trigonal AcMgO₆Pu (No. 149) / r2SCAN / site moments (Pu) 1.17 μB / site moments (O) -0.06 μB
cubic FeGeNiRu (No. 216) / r2SCAN / site moments (Fe) 3.10 μB / site moments (Ni) 0.41 μB / site moments (Ru) 0.56 μB
orthorhombic Co₅Ni (No. 65) / r2SCAN / site moments (Ni) 0.74 μB
Ag6MgF12 (R-3) / r2SCAN / site moments (Ag) 0.42 μB
triclinic Co₇FeIr₂ (No. 2) / r2SCAN / site moments (Fe) 3.03 μB / site moments (Ir) 0.70 μB
CoNi2Zn (Cmmm) / r2SCAN / site moments (Co) 2.06 μB / site moments (Ni) 0.47 μB
Mg14MnZn (Amm2) / r2SCAN / site moments (Mn) 4.24 μB / site moments (Zn) -0.03 μB
orthorhombic CaMnO₃ (No. 63) / r2SCAN+U / site moments (Mn) 2.64 μB [measured: CaMnO3 (perovskite, Pnma): ordered moment 2.7 μB (for Mn, 97% of Mn as Mn4+)]